DFT results

Co7Pb in I4/mmm by DFT (PBEsol) => lowest optical phonon at the zone centre (negative if imaginary) 85.85 cm⁻¹
TiCu₂Al in P6₃/mmc by DFT (PBEsol) => lowest optical phonon at the zone centre (negative if imaginary) 110.7 cm⁻¹
Ge₆H₁₆O₄P₂ in P-1 by rVV10 => lowest optical phonon at the zone centre (negative if imaginary) 33.05 cm⁻¹
LaH₂I in R-3m by PBEsol+D3(BJ) => lowest optical phonon at the zone centre (negative if imaginary) 38.80 cm⁻¹
SiSn in P-3m1 by DFT (PBEsol) => lowest optical phonon at the zone centre (negative if imaginary) 43.85 cm⁻¹
Ge₂N₂O in Imm2, +2% isotropic strain within the (100) plane by DFT (PBEsol) => lowest optical phonon at the zone centre (negative if imaginary) 170.0 cm⁻¹, mean electronic relative permittivity 4.128, long-wavelength refractive index (mean over directions) 2.032; vs experiment: Ge2N2O (phase not stated): refractive index 1.8 (film, GeO2 layer nitrided by long ammonia anneal)
Sn₃Cd₄SeTe₆ in C2/m by PET-OMat-S (machine-learned potential) => lowest optical phonon at the zone centre (negative if imaginary) -61.76 cm⁻¹
ScTaCoSi2 in C2/m by PET-OMat-S (machine-learned potential) => lowest optical phonon at the zone centre (negative if imaginary) 92.69 cm⁻¹